Computed values

PET-MAD-S 1.6 (machine-learned potential) gives ordered Sn0.75Ge0.25 (space group P-4m2) (remark: metallic, and in good metals electrons carry most of the heat; the lattice part leaves out scattering by electrons, so may be too high) a Wiedemann-Franz electronic thermal conductivity κ_el at room temperature in PBEsol with spin-orbit coupling of 32.00 W m⁻¹ K⁻¹, an average κ_L at room temperature of 13.35 W m⁻¹ K⁻¹, a phonon thermal conductivity perpendicular to the c-axis at room temperature of 13.34 W m⁻¹ K⁻¹, a phonon thermal conductivity along the c-axis at room temperature of 13.38 W m⁻¹ K⁻¹ and an average lattice thermal conductivity of the isotopically pure crystal at room temperature of 14.01 W m⁻¹ K⁻¹.